DFT results

We ran r2SCAN on TiRb2Cl4Br2 (space group #139) and found that its cell volume per atom is 30 Å^3/atom.

We ran BEEF-vdW on orthorhombic Cu2GeSe3 (space group Imm2) (+1% biaxial strain in the (001) plane, other dimensions held) and found that its density of electronic states g(E) within roughly 0.2 eV on either side of the Fermi level is 0.194 states/eV per atom, its strain energy E_s is 1.528 meV/atom and its ⟨σ_∥⟩ (tension positive) is 1.132 GPa.